Simulation summary

orthorhombic Ba3AgIn2 (Cmmm, #65) was studied in r²SCAN, where its mass density equals 5.65 g/cm^3. Within r²SCAN, tetragonal Sr2MgReO6 (I4/m, #87) is found to have a mass density of 6.54 g/cm^3. cubic Ag4BiSb (F-43m, #216) was studied in r²SCAN, where its mass density equals 9.93 g/cm^3. tetragonal Ti6Sn2O (I4/mmm, #139) was studied in r²SCAN (remark: elastically unstable), where its mass density equals 6.16 g/cm^3. Within r²SCAN, orthorhombic Y2Co3Ge5 (Ibam, #72) is found to have a mass density of 7.40 g/cm^3. Within r²SCAN, tetragonal CaZnGa6 (P4/mmm, #123) is found to have a mass density of 5.68 g/cm^3. Within r²SCAN, tetragonal Y3Rh2Ir (P4/mmm, #123) is found to have a mass density of 9.22 g/cm^3. In the lab, Ag5SbS4 (Cmc21) shows a density of 6.25 g/cm³ (stephanite, specific gravity). Within r²SCAN, orthorhombic Ag5SbS4 (Cmc21, #36) is found to have a mass density of 6.17 g/cm^3. Within r²SCAN, orthorhombic AgCuO2 (Pmmm, #47) is found to have a mass density of 6.62 g/cm^3. Within r²SCAN, orthorhombic HfZrNb2 (Cmm2, #35) is found to have a mass density of 9.31 g/cm^3. Within r2SCAN+rVV10, hexagonal WMo2S6 (P-6m2, #187) is found to have a mass density of 5.62 g/cm^3. Ni2Pd9Ag (P4/mmm) was studied in r²SCAN, where its mass density equals 11.2 g/cm^3. monoclinic Bi2O(PO4) (C2/c, #15) was studied in r²SCAN, where its mass density equals 6.56 g/cm^3. Within r²SCAN, orthorhombic Mo2O4(P2O7) (Pnma, #62) is found to have a mass density of 3.36 g/cm^3. TiNb5Sn2 (P-4m2) was studied in r²SCAN, where its mass density equals 8.39 g/cm^3. Sb4O6I (C2/m) was studied in r2SCAN+rVV10 (remark: elastically unstable), where its mass density equals 5.84 g/cm^3. Ag4Te2SeS5 (Amm2) was studied in r2SCAN+rVV10, where its mass density equals 5.22 g/cm^3. monoclinic MgMn2Fe2(PO4)4 (Pm, #6) was studied in r2SCAN+U, where its mass density equals 3.52 g/cm^3. Within r²SCAN, tetragonal NiPd6Pt (P4/mmm, #123) is found to have a mass density of 12.7 g/cm^3. CrOF3 (P41) was studied in r2SCAN+U (remark: elastically unstable), where its mass density equals 3.53 g/cm^3. Within r²SCAN, orthorhombic MnFe2 (Cmcm, #63) is found to have a mass density of 7.05 g/cm^3. Within r²SCAN, tetragonal LaY4Al (P4/mmm, #123) is found to have a mass density of 4.64 g/cm^3. tetragonal Mn2Fe4Al2C (P4/mmm, #123) was studied in r²SCAN, where its mass density equals 6.18 g/cm^3. Heusler Pd2ZrAl (Fm-3m) was studied in r²SCAN, where its mass density equals 8.30 g/cm^3.